Simulation summary

According to rSCAN, the neutral Na(i) defect in NaS (P31m, #157) (36-site supercell) (remark: doubtful) has a net spin moment of the cell of 0.950 μB.

According to PBE, PtSnTiSe6 (P3m1, #156) has a density of states within about 0.4 eV of the Fermi level of 0.275 states/eV per atom.

At the r2SCAN level, Mg18Te17S (R3m, #160) shows a computed widest gap near the Fermi level of 3.001 eV and a computed gap between filled and empty levels of 3.001 eV.

According to WC, the Cd(Sc) defect (site 1 of 2) in AlInSc2N4 (I-4m2, #119) (substitution level 1/8) (remark: doubtful) has a net spin moment of the cell of 0.367 μB and a largest spin moment on one atom of 0.028 μB.

According to PBEsol, B1 CaS has a longitudinal speed of sound in a polycrystal of 6.621 km/s, a transverse speed of sound in a polycrystal of 3.964 km/s and an elastic Debye temperature of 463.8 K.

At the r2SCAN level, the Ga(Cd) defect in spinel Cr2CdO4 (Fd-3m, #227) (substitution level 1/4) shows a net spin moment of the cell of 24.96 μB and a largest spin moment on one atom of 3.013 μB.

According to LDA, a (001) slab of rock salt GdSb (film 12.2 angstroms in thickness) has a magnetic moment of 3.5 μB per atom.

At the r2SCAN level, a (11-20) slab of NiFeTe2 (P-3m1, #164) (film 7.8 angstroms in thickness) (remark: doubtful) shows a work function of 4.4 eV.

At the LDA level, a (100) slab of gamma-CuTi-type AgTi (film 7.2 angstroms in thickness) (remark: doubtful) shows a density of states within about 0.2 eV of the Fermi level of 0.938 states/eV per atom.

According to MACE-MPA-0 (machine-learned potential), a (111) slab of W (Im-3m, #229) (film 6.4 angstroms in thickness) has a surface energy of 4.0 J/m². In the lab, W (Im-3m) shows a mean surface energy of 2.8 J/m² (crystal-vapor).

According to PBEsol, the N(O) defect in Cu3InO2 (R-3m, #166) (substitution level 1/8) has a lattice constant a of 5.715 Å, a lattice constant c of 9.669 Å, a mean distance from the doped site to its 3 nearest neighbours of 1.816 Å and a change in volume per atom of -1.573 %.

According to HSE06@PBE, 3C-SiC (F-43m, #216) has a computed band gap of 2.3 eV. Experiment gives SiC (F-43m) a band gap of 2.36 eV (3C, 298 K).